| compound | case | method | remark | result |
|---|---|---|---|---|
| HCl* dissociation into Cl* and H* on N-covered Mo(110) (8.0 N atoms nm⁻²) | 1.12 nm² cell | harmonic transition-state theory on r²SCAN+rVV10//rev-vdW-DF2 | the same calculation in rev-vdW-DF2 missed its lab check on clean surfaces' barriers; an adsorbed state may be short-lived | log10 of the forward rate constant in s⁻¹ at 200 °C 7.0; log10 of the forward rate constant in s⁻¹ at 300 °C 7.9; log10 of the forward rate constant in s⁻¹ at 400 °C 8.5 |
| reaction of adsorbed cyclo[CH(O)CH<sub>2</sub>CH<sub>2</sub>CHCHCH<sub>2</sub>CH<sub>2</sub>CH] with adsorbed O to adsorbed cyclo[CCH(O)CH<sub>2</sub>CH<sub>2</sub>CHCHCH<sub>2</sub>CH<sub>2</sub>] and OH on Ir(111) | - | harmonic transition-state theory on r²SCAN+rVV10//rev-vdW-DF2 | the same calculation in rev-vdW-DF2 missed its lab check on barriers | 200 °C forward rate constant per site at unit coverages, log10(k/s⁻¹) 1.1; 300 °C forward rate constant per site at unit coverages, log10(k/s⁻¹) 3.3; 400 °C forward rate constant per site at unit coverages, log10(k/s⁻¹) 4.8; base-10 logarithm of the per-site reverse rate constant in s⁻¹ at 300 °C and unit coverages 0.0 |
| reaction AlH(iPr-amd)* → Al(iPr-amd)* + H* on Cu(111) | iPr-amd: N,N'-diisopropylacetamidinate | harmonic transition-state theory on rev-vdW-DF2 | this method missed its lab check on barriers | log10 of the forward rate constant in s⁻¹ at 200 °C 12.8; log10 of the forward rate constant in s⁻¹ at 300 °C 12.9; log10 of the forward rate constant in s⁻¹ at 400 °C 13.0; base-10 logarithm of the per-site reverse rate constant in s⁻¹ at 300 °C and unit coverages 11.7 |
| reaction Al(CH<sub>3</sub>)ClF* → AlClF* + CH<sub>3</sub>* on Al-terminated γ-TiAl(110) | - | harmonic transition-state theory on r²SCAN+rVV10//rev-vdW-DF2 | the same calculation in rev-vdW-DF2 missed its lab check on barriers; the slab's lower magnetic state isn't used | log10 of the forward rate constant in s⁻¹ at 200 °C 6.0; log10 of the forward rate constant in s⁻¹ at 300 °C 7.2; log10 of the forward rate constant in s⁻¹ at 400 °C 8.0; base-10 logarithm of the per-site reverse rate constant in s⁻¹ at 300 °C and unit coverages 10.5; log₁₀ of the surface reaction probability per collision from the gas phase at 300 °C 0.0 |
| the reaction AlH3(N(CH3)3)* → AlH2(N(CH3)3)* + H* on Al-terminated RuAl(100) precovered with 22.3 Ru per nm² | 1.07 nm² cell | harmonic transition-state theory on r²SCAN+rVV10//rev-vdW-DF2 | the same calculation in rev-vdW-DF2 missed its lab check on clean surfaces' barriers; a bond is so stretched that an adsorbate may be little more than its pieces; the program warned about an electronic state; a pose with a barely broken bond is lower; an adsorbed state may be short-lived; it may split as it lands; may include the slab's own magnetism; the layer is metastable; may be too fast, as any rise to the separated fragments isn't counted | log10 of the forward rate constant in s⁻¹ at 200 °C 8.5; log10 of the forward rate constant in s⁻¹ at 300 °C 9.3; log10 of the forward rate constant in s⁻¹ at 400 °C 9.9 |
| reaction Ru(EtCp)* + O* → Ru(cyclo[C(CHCH3)CHCHCHCH])* + OH* on Ru(10-11) | - | harmonic transition-state theory on RPBE//rev-vdW-DF2 | the barrier may be too low, as DFT didn't follow the whole path | 200 °C forward rate constant per site at unit coverages, log10(k/s⁻¹) -0.9; 300 °C forward rate constant per site at unit coverages, log10(k/s⁻¹) 1.5; 400 °C forward rate constant per site at unit coverages, log10(k/s⁻¹) 3.3; base-10 logarithm of the per-site reverse rate constant in s⁻¹ at 300 °C and unit coverages 8.0 |
| reaction Rh(chd)* → Rh(cyclo[CH2CHCHCHCHCH])* + H* on Rh(211) | chd: 1,3-cyclohexadiene | harmonic transition-state theory on rev-vdW-DF2 | this method missed its lab check on barriers | log10 of the forward rate constant in s⁻¹ at 200 °C 10.6; log10 of the forward rate constant in s⁻¹ at 300 °C 11.0; log10 of the forward rate constant in s⁻¹ at 400 °C 11.3; base-10 logarithm of the per-site reverse rate constant in s⁻¹ at 300 °C and unit coverages 6.5 |
| Br transfer from adsorbed Al(CH<sub>3</sub>CH(CH<sub>2</sub>)CH<sub>3</sub>)3Br to the Al-terminated Al<sub>3</sub>Ta(110) surface to leave adsorbed Al(CH<sub>3</sub>CH(CH<sub>2</sub>)CH<sub>3</sub>)3 | - | harmonic transition-state theory on optB88-vdW//rev-vdW-DF2 | the same calculation in rev-vdW-DF2 missed its lab check on barriers | log10 of the forward rate constant in s⁻¹ at 200 °C 7.9; log10 of the forward rate constant in s⁻¹ at 300 °C 8.8; log10 of the forward rate constant in s⁻¹ at 400 °C 9.3; base-10 logarithm of the per-site reverse rate constant in s⁻¹ at 300 °C and unit coverages 10.3 |
| Al(CH₃)Cl₂* dissociation into AlCl₂* and CH₃* on the Al/Ir-terminated IrAl(110) surface | - | harmonic transition-state theory on r²SCAN+rVV10//rev-vdW-DF2 | the same calculation in rev-vdW-DF2 missed its lab check on barriers; an earlier saddle may be higher; only an estimate, as no saddle converged | log10 of the forward rate constant in s⁻¹ at 200 °C 12.1; log10 of the forward rate constant in s⁻¹ at 300 °C 12.1; log10 of the forward rate constant in s⁻¹ at 400 °C 12.1; base-10 logarithm of the per-site reverse rate constant in s⁻¹ at 300 °C and unit coverages 9.8; log₁₀ of the surface reaction probability per collision from the gas phase at 300 °C 0.0 |
| the reaction CHNH* → CH* + NH* on Si-terminated tetragonal WSi2(112) | - | harmonic transition-state theory on r²SCAN+rVV10//rev-vdW-DF2 | the same calculation in rev-vdW-DF2 missed its lab check on barriers; the surface itself rearranges | log10 of the forward rate constant in s⁻¹ at 200 °C 4.6; log10 of the forward rate constant in s⁻¹ at 300 °C 6.1; log10 of the forward rate constant in s⁻¹ at 400 °C 7.1; base-10 logarithm of the per-site reverse rate constant in s⁻¹ at 300 °C and unit coverages -4.8 |
| splitting of adsorbed SiCl<sub>2</sub>I<sub>2</sub> into adsorbed SiCl<sub>2</sub>I and one iodine adatom on the silicon-terminated (10-11) plane of hexagonal MoSi<sub>2</sub> | - | harmonic transition-state theory on rev-vdW-DF2 | this method missed its lab check on barriers; the surface itself rearranges | log10 of the forward rate constant in s⁻¹ at 200 °C 8.0; log10 of the forward rate constant in s⁻¹ at 300 °C 8.8; log10 of the forward rate constant in s⁻¹ at 400 °C 9.4; base-10 logarithm of the per-site reverse rate constant in s⁻¹ at 300 °C and unit coverages -3.2; log₁₀ of the surface reaction probability per collision from the gas phase at 300 °C -3.2 |
| surface reaction CH<sub>2</sub>N(CH)CHC* → CH<sub>2</sub>N(C)CHC* + H* on the Ni-terminated δ-Ni<sub>2</sub>Si(100) surface (axes b < a < c) | - | harmonic transition-state theory on RPBE//rev-vdW-DF2 | - | log10 of the forward rate constant in s⁻¹ at 200 °C 3.8; log10 of the forward rate constant in s⁻¹ at 300 °C 5.4; log10 of the forward rate constant in s⁻¹ at 400 °C 6.6; base-10 logarithm of the per-site reverse rate constant in s⁻¹ at 300 °C and unit coverages 8.2 |